Calculations on an In atom (bonded to 5 O; 2.57 Å from the defect) at an O vacancy holding two H (charge +2; as one H on metal and a hydroxyl; the missing O was bonded to 3 In; nearest metals In at 2.0 Å, In at 2.3 Å, In at 2.6 Å, In at 2.9 Å and In at 3.3 Å) in amorphous In-Ga-Zn-O (In:Ga:Zn = 5:1:6) with r²SCAN (remark: such values missed their lab check, which had only other elements; a learned potential made the glass) yield a C_Q(¹¹⁵In) of -199 MHz and an asymmetry parameter η of the electric field gradient tensor of 0.59.
Calculations on an In atom (bonded to 6 O; 3.47 Å from the defect) at interstitial H (charge +1; as a hydroxyl; nearest metals Ga at 2.4 Å, In at 2.5 Å, Ga at 2.5 Å, In at 2.5 Å and In at 2.6 Å) in amorphous ternary oxide containing indium and gallium in a mole ratio of 3 to 1 with HSE06 on r2SCAN geometries (remark: such values missed their lab check, which had only other elements; a learned potential made the glass; the structure isn't a minimum in HSE06) yield a C_Q(¹¹⁵In) of -164 MHz.
Calculations on an In atom (bonded to 5 O; 3.01 Å from the defect) at interstitial H (charge -1; as a hydroxyl; nearest metals Zn at 2.3 Å, Zn at 2.4 Å, In at 2.7 Å, Zn at 2.7 Å and Zn at 2.8 Å) in amorphous ternary oxide containing indium and zinc in a mole ratio of 1 to 3 with HSE06 on r2SCAN geometries (remark: such values missed their lab check, which had only other elements; a learned potential made the glass; it may ionize in a larger cell; metals trap two of the electrons, and in HSE06 such forms are almost never as stable as charge +1) yield a C_Q(¹¹⁵In) of -103 MHz.
Calculations on an In atom (bonded to 6 O; 3.38 Å from the defect) at an O vacancy holding two H (charge +2; as one H on metal and a hydroxyl; the missing O was bonded to 2 In, 1 Ga and 1 Zn; nearest metals Zn at 2.0 Å, Ga at 2.1 Å, In at 2.5 Å, In at 2.9 Å and Ga at 3.2 Å) in amorphous In-Ga-Zn-O (In:Ga:Zn = 1:2:1) with HSE06 on r2SCAN geometries (remark: such values missed their lab check, which had only other elements; a learned potential made the glass; the sign means little, as η is near 1) yield a C_Q(¹¹⁵In) of -165 MHz.
With HSE06 on r2SCAN geometries, we obtain for an In atom (bonded to 6 O; 3.04 Å from the defect) at interstitial H (charge +1; as a hydroxyl; nearest metals In at 2.7 Å, In at 2.7 Å, In at 2.8 Å, In at 3.0 Å and In at 3.1 Å) in amorphous In-Ga-Zn oxide (In:Ga:Zn = 4:1:1) (remark: such values missed their lab check, which had only other elements; a learned potential made the glass; the structure isn't a minimum in HSE06; includes a lasting rearrangement of the glass) a C_Q(¹¹⁵In) of 279 MHz.
With r²SCAN, we obtain for an In atom (bonded to 5 O; to 6 O without the defect; 2.54 Å from the defect) at interstitial H (charge +1; as a hydroxyl; nearest metals Ga at 2.3 Å, In at 2.5 Å, In at 2.8 Å, In at 3.1 Å and Zn at 3.2 Å) in a-InGaZnO4 cooled at a rate of 3 × 10¹² K/s (remark: such values missed their lab check, which had only other elements; a learned potential made the glass) a C_Q(¹¹⁵In) of -128 MHz and an asymmetry parameter η of the electric field gradient tensor of 0.60.
Calculations on an In atom (bonded to 6 O; 2.71 Å from the defect) at interstitial H (charge +1; as a hydroxyl; nearest metals Ga at 2.5 Å, In at 2.7 Å, Ga at 2.8 Å, In at 3.1 Å and Ga at 3.2 Å) in amorphous In-Ga-Zn-O (In:Ga:Zn = 1:4:1) with HSE06 on r2SCAN geometries (remark: such values missed their lab check, which had only other elements; a learned potential made the glass) yield a C_Q(¹¹⁵In) of 143 MHz.
Calculations on an In atom (bonded to 4 O and 1 H; to 5 O without the defect; 1.95 Å from the defect) at an O vacancy holding one H (charge +1; as H on metal; the missing O was bonded to 3 In and 1 Zn; nearest metals Zn at 1.8 Å, In at 2.2 Å, In at 2.4 Å, In at 2.6 Å and In at 3.2 Å) in amorphous In-Ga-Zn-O (In:Ga:Zn = 2:1:2) with LAK on r2SCAN geometries (remark: such values missed their lab check, which had only other elements; a learned potential made the glass) yield a C_Q(¹¹⁵In) of 263 MHz.